First-principles data

Compound & Space group & Case & Method & Remark & Result & expt. \\
\hline
Hf₂MgO₅ & Cmcm & - & rSCAN & doubtful: it includes the strain energy of another functional's geometry & formation energy -3.69 eV per atom & - \\
(1 1 1) Au₃Cu surface & Pm3̄m & film thickness 4.6 Å & PBE+D3 & doubtful: it includes the strain energy of another functional's geometry & surface energy 1.53 J/m² & - \\
(112̄0) CoRh surface & P6̄m2 & film thickness 8.0 Å & r2SCAN+rVV10 & - & density of states within about 0.2 eV of the Fermi level 0.862 states/eV per atom; spin polarisation near the Fermi level -43.11 %; largest spin moment on one atom 2.273 μB & - \\
(1 0 0) LaOSbZn surface & P4/nmm & film thickness 6.3 Å & PBEsol & - & electron affinity 2.79 eV & - \\
FH₂In & P4/mmm & Cd dopant on an In site (Cd_In), 1 out of 8 & optB88-vdW & - & density of states within about 0.4 eV of the Fermi level 0.068 states/eV per atom & - \\
KI & Pm-3m & (110) surface, 6.1 Å film & PBE+D4 & - & ionization potential 5.12 eV & KI (Fm-3m): ionisation energy = 7.3 eV (photoemission threshold) \\
(0 0 1) ordered Ge₀.₅Si₀.₅O₂ surface & P2₁/c & film thickness 4.7 Å & r²SCAN & - & ionization potential 8.53 eV & - \\
(0 1 0) GeIrNb surface & Pnma & film thickness 7.8 Å & revPBE & - & density of states within about 0.2 eV of the Fermi level 0.835 states/eV per atom & - \\
(1 0 0) Al₂GaNP₂ surface & Imm2 & film thickness 3.6 Å & LDA & - & ionization potential 5.57 eV & - \\
Heusler Co₂FeGe & Fm3̄m & - & SevenNet-0 (machine-learned potential) & - & volume 11.8 Å³ per atom & - \\
Pt2SSe2Te & P3m1 & Cl substituting for Te, 25% Cl & r2SCAN+D3(BJ) & - & lattice constant a 3.740 Å; lattice constant c 10.37 Å; mean distance from the doped site to its 3 nearest neighbours 2.563 Å; change in volume per atom 0.422 % & - \\
famatinite-type Cu₃SbSe₄ & - & S dopant on a Se site (S_Se), 1 out of 16 & PBE & - & substitution energy -0.09 eV & - \\